Computed values

formula & case & method & remark & result \\
\hline
clean amorphous HfO2 surface & ligand transfer O* + SiF4 → O-SiF3* + F*, which hands F to a top Hf atom (originally bonded to 5 O), cell area 1.19 nm² & r²SCAN+rVV10 & not checked against measurements; no saddle was found; one patch of a glass that a learned potential made; the barrier from the intact adsorbed state is unknown & transition-state energy relative to the initial state of the path 0.00 eV \\
methyl-terminated amorphous SiO2 with residual OH (2.8 Si-CH3 and 1.4 OH per nm²), a model of SiOCH & reaction CF3C2H4SH → C3H4F3S* + H* (by S-H scission, opening one of the surface's Si-O bonds), supercell area of 1.45 nm² & optB88-vdW//r²SCAN+rVV10 & r2SCAN+rVV10 missed its lab check on barriers; one patch of a glass that a learned potential made; the slab may have a lower form & activation barrier from the adsorbed state 1.48 eV; apparent activation energy relative to the separated reactants 0.57 eV \\